DFT results

formula & symmetry & theory & result \\
\hline
Cs$_2$PbCuCl$_5$ & No. 36 & r²SCAN+rVV10 & electrons per atom (filled shells, Cs 5p) 6.0; band centre from the valence band top (filled shells, Cs 5p) -8.20 eV; electrons per atom (filled shells, Pb 6s) 1.9; band centre from the valence band top (filled shells, Pb 6s) -7.67 eV; electrons per atom (filled shells, Pb 6p) 1.3; electrons per atom (filled shells, Cu 3d) 9.8 \\
KNa$_2$Hg$_4$ & No. 139 & DFT-r2SCAN & electrons per atom (filled shells, K 3p) 6.0; band centre from the Fermi level (filled shells, K 3p) -15.39 eV; electrons per atom (filled shells, Hg 5d) 10; band centre from the Fermi level (filled shells, Hg 5d) -7.57 eV \\
ZrRuGa & P-62m & DFT-r2SCAN & electrons per atom (filled shells, Ga 4p) 2.3; band centre from the Fermi level (filled shells, Ga 4p) -2.74 eV \\
LaRhH$_4$ & No. 71 & DFT-r2SCAN & electrons per atom (filled shells, La 5d) 1.7; band centre from the valence band top (filled shells, La 5d) -2.91 eV; electrons per atom (filled shells, La 4f) 0.2; band centre from the valence band top (filled shells, La 4f) -1.66 eV; electrons per atom (filled shells, Rh 4d) 8.3; band centre from the valence band top (filled shells, Rh 4d) -1.73 eV \\
Ti$_2$Mn$_2$CoIrGe$_2$ & No. 115 & DFT-r2SCAN & electrons per atom (filled shells, Ti 3d) 2.9; band centre from the Fermi level (filled shells, Ti 3d) -2.82 eV; electrons per atom (filled shells, Mn 3d) 6.2; band centre from the Fermi level (filled shells, Mn 3d) -1.56 eV; electrons per atom (filled shells, Co 3d) 8.0; band centre from the Fermi level (filled shells, Co 3d) -2.49 eV \\
NbMoB$_3$ & No. 63 & DFT-r2SCAN & electrons per atom (filled shells, Nb 4d) 4.1; band centre from the Fermi level (filled shells, Nb 4d) -4.55 eV; electrons per atom (filled shells, Mo 4d) 5.1; band centre from the Fermi level (filled shells, Mo 4d) -3.75 eV; electrons per atom (filled shells, B 2p) 2.4; band centre from the Fermi level (filled shells, B 2p) -5.85 eV \\
Hf$_2$V$_2$O$_8$(SO$_4$) & No. 9 & DFT-r2SCAN & electrons per atom (filled shells, O 2p) 4.8; band centre from the valence band top (filled shells, O 2p) -2.26 eV \\
sulfoapatite Ba$_{10}$(PO$_4$)$_6$S & - & DFT-r2SCAN & electrons per atom (filled shells, S 3p) 5.5; band centre from the valence band top (filled shells, S 3p) -0.19 eV \\
WFeRhPt & I-4m2 & DFT-r2SCAN & electrons per atom (filled shells, Pt 5d) 8.8; band centre from the Fermi level (filled shells, Pt 5d) -4.61 eV \\
NaFe$_2$O$_3$ & No. 11 & r²SCAN+U & electrons per atom (filled shells, Fe 3d) 5.9; band centre from the valence band top (filled shells, Fe 3d) -5.35 eV; electrons per atom (filled shells, O 2p) 5.2; band centre from the valence band top (filled shells, O 2p) -4.21 eV \\
SrCa$_5$Po$_6$ & No. 12 & r²SCAN+rVV10 & electrons per atom (filled shells, Po 6p) 5.4; band centre from the valence band top (filled shells, Po 6p) -1.68 eV \\
K$_2$Fe$_2$NpO$_6$ & No. 8 & r²SCAN+U & electrons per atom (filled shells, Np 5f) 3.6; band centre from the valence band top (filled shells, Np 5f) -2.53 eV; electrons per atom (filled shells, O 2p) 4.9; band centre from the valence band top (filled shells, O 2p) -3.49 eV \\